Simulation summary

compound & space group & lab value & method & remark & result \\
\hline
Gd3InO6 (gadolinium indium oxide) & R-3 & - & r2SCAN+rVV10 & - & elongation of the equilibrium crystal habit 1; flatness of the crystal's equilibrium form 1.05; largest {hkl} Wulff area fraction 33 %; Wulff-shape surface energy Σγ_hkl A_hkl/ΣA_hkl 1.45 J/m^2; energy of formation for a particle 5 nanometres in size -3.128 eV per atom; Wulff shape sphericity Ψ 0.94 \\
Bi3Te & Pmm2 & - & r2SCAN+rVV10 & with most of the surface rearranged & elongation of the equilibrium crystal habit 1.07; flatness of the crystal's equilibrium form 1.001; largest {hkl} Wulff area fraction 22 %; Wulff-shape surface energy Σγ_hkl A_hkl/ΣA_hkl 0.34 J/m^2; energy of formation for a particle 5 nanometres in size 0.066 eV per atom; Wulff shape sphericity Ψ 0.96 \\
Ca-Ni-Rh compound Ca2Ni3Rh & R-3m & - & r2SCAN+rVV10 & - & elongation of the equilibrium crystal habit 1.05; flatness of the crystal's equilibrium form 1; Wulff-shape surface energy Σγ_hkl A_hkl/ΣA_hkl 1.58 J/m^2; energy of formation for a particle 5 nanometres in size -0.042 eV per atom; Wulff shape sphericity Ψ 0.97 \\
Th-Co-Ni compound ThCo2Ni3 & Cmmm & - & DFT (r2SCAN) & - & elongation of the equilibrium crystal habit 1.09; flatness of the crystal's equilibrium form 1.01; largest {hkl} Wulff area fraction 22 %; Wulff-shape surface energy Σγ_hkl A_hkl/ΣA_hkl 2.06 J/m^2; energy of formation for a particle 5 nanometres in size -0.016 eV per atom; Wulff shape sphericity Ψ 0.97 \\
Ba3Ca3Mo2N8 & P212121 & - & DFT (r2SCAN) & - & elongation of the equilibrium crystal habit 1.03; flatness of the crystal's equilibrium form 1.22; largest {hkl} Wulff area fraction 51 %; Wulff-shape surface energy Σγ_hkl A_hkl/ΣA_hkl 0.77 J/m^2; energy of formation for a particle 5 nanometres in size -1.036 eV per atom; Wulff shape sphericity Ψ 0.86 \\
calcium monohydride & P4/nmm & - & rev-vdW-DF2 & - & elongation of the equilibrium crystal habit 1; flatness of the crystal's equilibrium form 1.03; Wulff-shape surface energy Σγ_hkl A_hkl/ΣA_hkl 0.55 J/m^2; energy of formation for a particle 5 nanometres in size -0.368 eV per atom \\
rock-salt zirconium carbide & Fm-3m & mean surface energy = 0.9 J/m² & DFT (r2SCAN) & - & elongation of the equilibrium crystal habit 1; flatness of the crystal's equilibrium form 1; largest {hkl} Wulff area fraction 100 %; Wulff-shape surface energy Σγ_hkl A_hkl/ΣA_hkl 1.71 J/m^2; energy of formation for a particle 5 nanometres in size -0.794 eV per atom; Wulff shape sphericity Ψ 0.81 \\
CrMnSb2 (chromium manganese antimonide) & P-3m1 & - & DFT (r2SCAN) & - & elongation of the equilibrium crystal habit 1; flatness of the crystal's equilibrium form 1.06; Wulff-shape surface energy Σγ_hkl A_hkl/ΣA_hkl 0.802 J/m^2; energy of formation for a particle 5 nanometres in size -0.048 eV per atom; Wulff shape sphericity Ψ 0.95 \\
Sc8ZrN6 (scandium zirconium nitride) & R-3 & - & r2SCAN+rVV10 & - & elongation of the equilibrium crystal habit 1; flatness of the crystal's equilibrium form 1.137; Wulff-shape surface energy Σγ_hkl A_hkl/ΣA_hkl 1.63 J/m^2; energy of formation for a particle 5 nanometres in size -1.589 eV per atom \\
α-Zr5Si4 & - & - & DFT (r2SCAN) & - & elongation of the equilibrium crystal habit 1.03; flatness of the crystal's equilibrium form 1; largest {hkl} Wulff area fraction 30 %; Wulff-shape surface energy Σγ_hkl A_hkl/ΣA_hkl 1.953 J/m^2; energy of formation for a particle 5 nanometres in size -0.673 eV per atom; Wulff shape sphericity Ψ 0.97 \\
RhCu7 & Fm-3m & - & DFT (r2SCAN) & - & elongation of the equilibrium crystal habit 1; flatness of the crystal's equilibrium form 1; Wulff-shape surface energy Σγ_hkl A_hkl/ΣA_hkl 1.72 J/m^2; energy of formation for a particle 5 nanometres in size 0.165 eV per atom; Wulff shape sphericity Ψ 0.94; proportion of the equilibrium crystal habit covered by {100} faces 22 % \\
Zr-Ga compound Zr3Ga5 & Cmcm & - & DFT (r2SCAN) & - & elongation of the equilibrium crystal habit 1; flatness of the crystal's equilibrium form 1.119; Wulff-shape surface energy Σγ_hkl A_hkl/ΣA_hkl 1.49 J/m^2; energy of formation for a particle 5 nanometres in size -0.463 eV per atom; Wulff shape sphericity Ψ 0.94 \\
CaY2O2 (calcium yttrium oxide) & I4/mmm & - & r2SCAN+rVV10 & - & elongation of the equilibrium crystal habit 1; flatness of the crystal's equilibrium form 1.21; Wulff-shape surface energy Σγ_hkl A_hkl/ΣA_hkl 0.804 J/m^2; energy of formation for a particle 5 nanometres in size -2.361 eV per atom; Wulff shape sphericity Ψ 0.90 \\
Nb2CH2 & P-3m1 & - & DFT (r2SCAN) & - & elongation of the equilibrium crystal habit 1; flatness of the crystal's equilibrium form 1.52; largest {hkl} Wulff area fraction 68 %; Wulff-shape surface energy Σγ_hkl A_hkl/ΣA_hkl 1.35 J/m^2; energy of formation for a particle 5 nanometres in size -0.365 eV per atom; Wulff shape sphericity Ψ 0.82 \\
Sc-Tl compound Sc5Tl4 & P63/mcm & - & r2SCAN+rVV10 & - & elongation of the equilibrium crystal habit 1; flatness of the crystal's equilibrium form 1.073; largest {hkl} Wulff area fraction 31 %; Wulff-shape surface energy Σγ_hkl A_hkl/ΣA_hkl 1.26 J/m^2; energy of formation for a particle 5 nanometres in size -0.168 eV per atom; Wulff shape sphericity Ψ 0.97 \\
Gd3NiSi2 (gadolinium nickel silicide) & Pnma & - & DFT (r2SCAN) & - & elongation of the equilibrium crystal habit 1.22; flatness of the crystal's equilibrium form 1.1; largest {hkl} Wulff area fraction 37 %; Wulff-shape surface energy Σγ_hkl A_hkl/ΣA_hkl 1.17 J/m^2; energy of formation for a particle 5 nanometres in size -0.546 eV per atom; Wulff shape sphericity Ψ 0.94 \\
Th3P4-type U3Sb4 & - & - & r2SCAN+rVV10 & - & elongation of the equilibrium crystal habit 1; flatness of the crystal's equilibrium form 1; Wulff-shape surface energy Σγ_hkl A_hkl/ΣA_hkl 1.07 J/m^2; energy of formation for a particle 5 nanometres in size -0.363 eV per atom; Wulff shape sphericity Ψ 0.98; proportion of the equilibrium crystal habit covered by {100} faces 1.3 % \\
TlNi2Se2 & I4/mmm & - & DFT (r2SCAN) & - & elongation of the equilibrium crystal habit 1; flatness of the crystal's equilibrium form 1.66; Wulff-shape surface energy Σγ_hkl A_hkl/ΣA_hkl 0.32 J/m^2; energy of formation for a particle 5 nanometres in size -0.257 eV per atom \\
Y-Hf-Ir compound Y3HfIr4 & P4/mmm & - & DFT (r2SCAN) & - & elongation of the equilibrium crystal habit 1.01; flatness of the crystal's equilibrium form 1; largest {hkl} Wulff area fraction 51 %; Wulff-shape surface energy Σγ_hkl A_hkl/ΣA_hkl 1.597 J/m^2; energy of formation for a particle 5 nanometres in size -0.663 eV per atom; Wulff shape sphericity Ψ 0.94 \\
Sc-Co-Sn compound Sc2CoSn6 & Cmmm & - & r2SCAN+rVV10 & - & elongation of the equilibrium crystal habit 1.05; flatness of the crystal's equilibrium form 1.09; largest {hkl} Wulff area fraction 20 %; Wulff-shape surface energy Σγ_hkl A_hkl/ΣA_hkl 1.09 J/m^2; energy of formation for a particle 5 nanometres in size -0.152 eV per atom; Wulff shape sphericity Ψ 0.96 \\
Ba-Ag-Sn compound BaAgSn3 & I4mm & - & r2SCAN+rVV10 & - & elongation of the equilibrium crystal habit 1.1; flatness of the crystal's equilibrium form 1; largest {hkl} Wulff area fraction 45 %; Wulff-shape surface energy Σγ_hkl A_hkl/ΣA_hkl 0.69 J/m^2; energy of formation for a particle 5 nanometres in size -0.321 eV per atom; Wulff shape sphericity Ψ 0.96 \\
Pr2Ir3Ge5 & Ibam & - & DFT (r2SCAN) & - & elongation of the equilibrium crystal habit 1.16; flatness of the crystal's equilibrium form 1.02; largest {hkl} Wulff area fraction 16.8 %; Wulff-shape surface energy Σγ_hkl A_hkl/ΣA_hkl 1.28 J/m^2; energy of formation for a particle 5 nanometres in size -0.617 eV per atom; Wulff shape sphericity Ψ 0.95 \\
Mn8Si (manganese silicide) & Fmm2 & - & DFT (r2SCAN) & - & elongation of the equilibrium crystal habit 1.01; flatness of the crystal's equilibrium form 1.04; Wulff-shape surface energy Σγ_hkl A_hkl/ΣA_hkl 1.605 J/m^2; energy of formation for a particle 5 nanometres in size 0.100 eV per atom; Wulff shape sphericity Ψ 0.93 \\
ScAl2B6 (scandium aluminum boride) & P6/mmm & - & DFT (r2SCAN) & - & elongation of the equilibrium crystal habit 1; flatness of the crystal's equilibrium form 1.35; largest {hkl} Wulff area fraction 61 %; Wulff-shape surface energy Σγ_hkl A_hkl/ΣA_hkl 1.858 J/m^2; energy of formation for a particle 5 nanometres in size -0.205 eV per atom; Wulff shape sphericity Ψ 0.92 \\